First-principles data

When AlGaGe₂Sr₂Zn₄ (space group #38) is calculated with PBEsol, the volume is 19.7 Å³/atom. When F₆HgNaRb (space group #149) is calculated with SevenNet-0 (machine-learned potential), the lowest optical phonon at the zone centre (negative if imaginary) is 44.65 cm⁻¹. We ran r2SCAN on Ta5W (space group P-3m1) (at 4 GPa) and found that its change in volume is -1.757 %. When ClCsF₆ (space group #148) is calculated with LDA, the volume is 15.1 Å³/atom. We ran HSE06 on CaCoHP (space group #166) and found that its density of states within about 0.2 eV of the Fermi level is 0.467 states/eV per atom. As measured, MgB2 (P6/mmm) has a Debye temperature of 750 K (AlB2 type, calorimetric, specific heat). We ran PBEsol on AlB2-type MgB2 (space group P6/mmm) and found that its elastic Debye temperature is 1037 K. We ran vdW-DF-cx on NbPdRu (space group #194) and found that its energy of formation is -0.19 eV/atom. As measured, unstrained GaTe (C2/m) has a band gap of 1.66 eV (298 K). When rock-salt GaTe (biaxial ε∥ = +0.75%, (001) plane) is calculated with HSE06, the calculated band gap is 0.00 eV. We ran PBEsol on cubic CaGeO₃ perovskite (remark: without LO-TO splitting) and found that its top optical phonon is 691 cm-1. We ran MS-B86bl on KScTe₂ (space group #113) and found that its volume is 36.9 Å³/atom. We ran HSE06 on Si₆VWZr (space group #42) and found that its density of states within about 0.2 eV of the Fermi level is 0.192 states/eV per atom. We ran PET-OMat-S (machine-learned potential) on CsF₃O₃Rb₂W (space group #146) and found that its bulk modulus is 30 GPa. We ran r2SCAN on TaCuZn2 (space group P4/mmm) and found that its resistivity from phonons at 300 K (in the basal plane) is 7.684 μΩ cm, its resistivity from phonons at 300 K (along c) is 14.92 μΩ cm, its electron-phonon coupling constant λ is 0.304 and its electrons' mean free path at 300 K is 11.87 nm. When CaPt₂Sn (space group #123) is calculated with LDA, the volume is 18.2 Å³/atom. When Cd₃Hg₂MgTe₆ (space group #156) is calculated with AM05, the volume is 34.7 Å³/atom. When Ca2Zn3CdSe4Te2 (space group P1) is calculated with r²SCAN+D3(BJ), the mean electron mass is 0.18 m_e.